r2SCAN+rVV10 run on non-polar orthorhombic (Pbcn) HfO2 with Ni on 6.25% of the cation sites and compensating vacancies on 3.12% of the O sites, stress-free, one quasi-random Hf30Ni2O62 cell (remark: not checked against measurements) finished: shortest edge of the pseudocubic cell = 4.947 Å, middle edge of the pseudocubic cell = 5.171 Å, longest edge of the pseudocubic cell = 5.601 Å
LAK on r2SCAN geometries run on am-InGaZnO₄, Ga atom (bonded to 4 O; 3.77 Å from the defect) at interstitial H (charge +1; as a hydroxyl; nearest metals Ga at 2.5 Å, Zn at 2.5 Å, Zn at 2.7 Å, Ga at 2.7 Å and Ga at 2.8 Å) (remark: such values missed their lab check; a learned potential made the glass; includes a lasting rearrangement of the glass; the sign means little, as η is near 1) finished: quadrupole coupling C_Q of ⁷¹Ga = -16.0 MHz